Computed values

[r2SCAN+rVV10] BaAuH(11-20) slab in P6₃/mmc: work function Φ = 2.37 eV
[PBE] BaRuSi(001) slab in P4/nmm: work function Φ = 2.15 eV
[PBE] Th₃Si(110) slab in Pm-3m: work function Φ = 2.87 eV
[r2SCAN] SrPd5 in P6/mmm, (21-30) surface: work function Φ = 3.83 eV
[r2SCAN+rVV10] BaSrAuGa in F-43m, (110) surface: work function Φ = 2.73 eV
[PBE] Y₂MgGa₂(100) slab in P4/mbm: work function Φ = 3.64 eV
[r2SCAN] WMnB(101) slab in Pnma: work function Φ = 4.49 eV
[r2SCAN] Hf (hafnium metal) in P6/mmm, (20-21) surface: work function Φ = 3.29 eV; vs experiment: Hf (P63/mmc): work function = 3.9 eV (commercially pure, 0.2-3% Zr)
[PBE] shandite-type Ni₃Tl₂S₂(0001) slab, spin polarization neglected: work function Φ = 4.31 eV
[r2SCAN+rVV10] NiH in Fm-3m, (100) surface, no spin: work function Φ = 4.91 eV
[r2SCAN] Mg₂Au(112) slab in Pnma: work function Φ = 3.69 eV
[r2SCAN] Rh₃Te₂(110) slab in Cmcm: work function Φ = 4.67 eV
[r2SCAN] LaCoSi₂(131) slab in Cmcm: work function Φ = 3.46 eV
[r2SCAN+rVV10] LaPt(211) slab in Pm-3m: work function Φ = 2.83 eV
[PBE] Pt₂Zn(105) slab in I4/mmm: work function Φ = 5.21 eV
[PBE] Heusler Co2ZrSn in Fm-3m, (110) surface: work function Φ = 3.99 eV
[r2SCAN+rVV10] CsLaPt₄(0001) slab in R-3m: work function Φ = 1.91 eV
[r2SCAN] Pt₂Ge(011) slab in Pnma: work function Φ = 4.93 eV
[r2SCAN] Mg₃Au(10-11) slab in P6₃/mmc: work function Φ = 3.37 eV
[PBE] hcp yttrium(10-10) slab in P6₃/mmc: work function Φ = 3.29 eV; vs experiment: Y (P63/mmc): work function = 3.2 eV (polycrystal)
[PBE] BaLu₄In₅(001) slab in P4/mmm: work function Φ = 2.05 eV
[PBE] W₂B (tungsten hemiboride) in I4/mcm, (101) surface: work function Φ = 4.38 eV
[r2SCAN] Ir₃Ge₇(111) slab in Im-3m: work function Φ = 4.41 eV
[r2SCAN] Ca₃Al₂Si₆(01-11) slab in P-3m1: work function Φ = 3.89 eV